DFT results

reaction Hf(CH3O)(MeCp)2(CH3)(NH2)* + H* → Hf(CH3O)(MeCp)2(NH2)* + CH4* on Hf/N-terminated HfN(100) | rev-vdW-DF2 (remark: a lower path, on which other bonds change too, may exist; further bonds break past the saddle) | Hf-C distance in the transition state (breaking bond) 2.60 Å | C-H distance in the transition state (forming bond) 1.38 Å | magnitude of the transition state's imaginary frequency (rigid slab) 1088 cm-1 | net Bader charge on the adsorbate in the transition state -1.13 e | zero-point correction to the forward barrier 0.00 eV